crystal, symmetry, case, method, remark, result
bare GaAs(110) surface, -, "surface As atom (bonded to 3 Ga, and to Hf of the adsorbate; 0.3 Å below the adsorbate-free surface's top heavy atom) beside the adsorbed product of the step HfCl4 → HfCl3* + Cl*, coverage 0.74 per nm²", PBEsol ΔSCF on r²SCAN+rVV10 geometries, "its lab check passed, but had no case like this; its calibration, in a metal, may not carry over; the product may have lower forms", As 3d5/2 XPS peak position on a binding-energy scale zeroed at the adsorbate-free surface's vacuum level and calibrated with one measured line 45.95 eV
F-43m InAs host with zinc incorporated at 1.56% of the indium lattice positions (2.8×10²⁰ cm⁻³), -, "periodic array of neutral dopants, at the undoped r2SCAN+rVV10 lattice, no spin-orbit coupling", LAK on r²SCAN geometries, not checked against measurements, number of free holes per dopant atom 1
O2 adsorbed at the bare (-111) face of monoclinic ZrO2, -, "coverage 0.75 per nm², intact", r²SCAN+rVV10, not checked against measurements, adsorption energy (negative if bound) -0.28 eV
"In–Pb pair (neutral atoms, isolated)", -, lowest electronic state found, scalar-relativistic r²SCAN, -, energy of the HOMO with the atoms 0.4 Å apart -3.99 eV; energy of the HOMO with the atoms 0.45 Å apart -2.86 eV; energy of the HOMO with the atoms 0.5 Å apart -2.84 eV; energy of the HOMO with the atoms 0.6 Å apart -3.05 eV; energy of the HOMO with the atoms 0.7 Å apart -2.52 eV; energy of the HOMO with the atoms 0.8 Å apart -1.58 eV
elemental silicon-I, -, "carbon on a lattice site neighboring nitrogen on a lattice site (C_{Si}–N_{Si}), charge -1, atom: Si with 1 N at 1.83 Å and 3 Si at 2.36 to 2.42 Å, 1.8 Å from the defect", PBEsol ΔSCF on r²SCAN geometries, such values missed their lab check; one k-point can split like atoms by about 0.3 eV; the frozen core may make Si's shifts 10 to 20% too large, Si 2p core-level binding energy shift from the defect-free crystal 0.57 eV
free-standing h-BN monolayer with one B vacancy and one P atom on its surface, -, -, RPBE-D3(0) on r²SCAN+rVV10 geometries, "r2SCAN+rVV10 missed the one such barrier measured; partly strain, at r2SCAN+rVV10's lattice constant", relative energy ΔE at the permeation TS (vs. free atom) -5.76 eV; energy relative to an adatom on the pristine sheet (at the transition state for passing through) -5.62 eV
"Cl–K pair (neutral atoms, isolated)", -, "lowest electronic state found, spin-unrestricted", scalar-relativistic r²SCAN, -, ⟨S²⟩ value at R = 0.15 Å 2.03; ⟨S²⟩ value at R = 0.2 Å 6.00; ⟨S²⟩ value at R = 0.25 Å 6.00; ⟨S²⟩ value at R = 0.3 Å 2.00; ⟨S²⟩ value at R = 0.35 Å 2.00; ⟨S²⟩ value at R = 0.4 Å 2.00
"ZrO2 (polar orthorhombic, No. 29) doped with Sc and V on 9.38% and 9.38% of the cation sites respectively", -, "stress-free, one quasi-random Zr26Sc3V3O64 cell, single domain, axis 1 the long one and 3 along the polarization as counted from fluorite", DFT-PBEsol, not checked against measurements; functionals disagree widely, stress-form piezoelectric constant (e33) -1.02 C m⁻²
2H-molybdenum(IV) telluride, -, chlorine replacing tellurium (Cl_{Te}), DD-RSH-CAM, -, "distance between Cl and its nearest neighbor Mo in the 0 charge state 2.43 Å; Cl off-site displacement, q = 0 0.26 Å"
oxygen vacancy near the a-Al2O3/a-InGaZnO4 interface, -, "3.1 Å into the amorphous Al2O3 from interface 2, at a site bonded to 3 Al", hybrid DFT (HSE06), one site in one model; one charge is only metastable; not converged with the cell's size; a lower structure may be missing; this method missed its lab check; includes rebonding, ΔQ (+2/0) 19.8 amu^½ Å
alpha-quartz silicon(IV) oxide, -, "tellurium replacing oxygen (Te_{O}), in its lowest form at each charge", DFT (r2SCAN), the supercell may bias an open shell's anisotropy; not checked against measurements, "lowest principal value of the defect elastic dipole, q = +1, Fermi energy at the valence-band maximum (expansion positive) 3.9 eV; elastic dipole tensor, middle principal component, q = +1, E_F at VBM, positive if the defect expands the lattice 6.8 eV; highest elastic dipole principal value for the defect with charge +1, Fermi level at the top of the valence band (expansion positive) 15.9 eV"
PCl3 on clean TiN(100), -, "coverage 0.86 per nm², reacted: split into PCl2 (on Ti) and Cl (on Ti), 1 P-Cl bond opened", vdW-DF2, the same calculation in r2SCAN+rVV10 missed its lab check, reactive adsorption energy relative to the gas-phase molecule (negative = exothermic) -3.06 eV
monoclinic ordered In0.125Al0.875N, No. 8, "arsenic replacing indium (As_{In}), an ordered alloy", DFT (r2SCAN), -, "net atomic charge of As from Bader analysis, defect charge state +2 2.23 e; net atomic charge of As from Bader analysis, defect charge state 0 1.29 e"
"Ge_Ni in δ-Ni2Si(100) (Ni-terminated, 3.8 Å below the surface)", -, "axes b < a < c, Ge relaxes off the site", r²SCAN+rVV10 on rescaled rev-vdW-DF2 geometries, the same calculation in rev-vdW-DF2 missed its lab check on pure metals; the clean slab may be magnetic; a host atom moved far off its site, E_f(Ge_Ni) vs. solid Ge and FM bulk Ni 1.49 eV
gaseous YHCl2⁺, -, "doublet, cation of: dichlorohydridoyttrium", ωB97X-D3(BJ), -, ZPE 0.106 eV
the reaction cyclo[CCCHCHCH]* → cyclo[CCCCHCH]* + H* on Al-terminated RuAl(100), -, -, optB88-vdW//rev-vdW-DF2, the same calculation in rev-vdW-DF2 missed its lab check, transition-state energy relative to the adsorbed reactant 2.37 eV
bare Mo(110) slab, -, "reaction MoO2Cl2 → MoO2Cl* + Cl* at a full inhibitor layer of benzenethiol (bound by PhSH → C6H5* + S* + ½ H2; 2.0 per nm²), 1.54 nm² cell", optB88-vdW//r²SCAN+rVV10, not checked against measurements; other bonds change too, "ΔE, separated reactants → adsorbed products -3.39 eV"
aqueous complex formation ([Ca(H2O)9]^2+ + H3SiO4^- = [Ca(H3SiO4)(H2O)6]^+ + 3 H2O), -, "ligand, in any protonation state: silicate", r²SCAN-D4/SMD//B3LYP-D4 with no outer waters, the same calculation in ωB97M-V/SMD missed its lab check; the method's mean absolute error on like measurements is 8.8 log units, log stability constant (log₁₀ K) at 25 °C 9.4
gas-phase reaction ZnMe(NHEt) → ZnHMe + HN=CHMe, -, -, PBE0-D3(BJ), not checked against measurements, "ΔH‡ (298 K), one step 163.0 kJ/mol; entropy of activation at 298 K and 1 bar (one step) -7 J/(mol K)"
tetragonal dimolybdenum nitride, No. 141, interstitial manganese (Mn_{i}) diffusion, RPBE on r²SCAN geometries, -, m_Mn at the TS 0.49 μB
gaseous GaMe2(GeH3), -, name: (germyl)dimethylgallium, binary-encounter-Bethe (BEB) theory on Hartree-Fock orbitals with an ωB97M-V threshold, not checked against measurements, total ionisation cross section σ_ion for 70 eV electrons 13.7 Å²; total ionisation cross section σ_ion for 100 eV electrons 13.1 Å²; total ionisation cross section σ_ion for 200 eV electrons 10.1 Å²; total ionisation cross section σ_ion for 500 eV electrons 5.97 Å²; total ionisation cross section σ_ion for 1000 eV electrons 3.66 Å²
homoepitaxial Ag cluster of 3 atoms on Ag(111), -, "lowest form found, unreacted with the surface", r²SCAN+rVV10, this method missed its lab check, "average adatom–adatom binding energy per atom of the cluster, isolated-adatom reference (positive = attractive) 0.16 eV; reaction energy for cluster(N) → cluster(N−1) + isolated adatom, all adsorbed 0.33 eV; formation energy per atom relative to the bulk metal 0.62 eV; E_b = (E_slab + n E_atom − E_cluster/slab)/n 2.55 eV"
the aqueous equilibrium [Ba(H2O)9]²⁺ ⇌ [Ba(OH)(H2O)7]⁺ + H2O + H⁺, -, -, ωB97M-V/C-PCM//B3LYP-D4 with no outer waters and a literature proton hydration energy, the same calculation in ωB97M-V/SMD missed its lab check, "dissociation constant (pKa, 25 °C) 15.3"
Si-terminated NiSi2(111) with one Ni atom 0.7 Å below the surface replaced by N, -, N relaxes off the site, BEEF-vdW on rescaled rev-vdW-DF2 geometries, "the same calculation in rev-vdW-DF2 missed its lab check on pure metals; reference state: a whole plane shifted sideways, so it may depend on the slab's size", segregation energy E_seg with respect to the same type of site at a depth of 3.8 Å (negative if this site is favoured) -0.49 eV